Computed values

CoCu₂Ni₃ (P3̄m1, #164) by EAM (force field) => lowest zone-center optical phonon frequency (negative if imaginary) 111.2 cm⁻¹
TaW2SnS8 (Cm), sheet, 2 layers by rVV10 => cleavage energy 0.46 J/m^2
IrO₄Sc (P2₁/c, #14), (001) slab, film thickness 3.5 Å by DFT (PBEsol) => calculated Eg^dir 0.424 eV
Ba3Al2O6 (I4/mmm) by r2SCAN meta-GGA => atomic volume 14.8 A^3/atom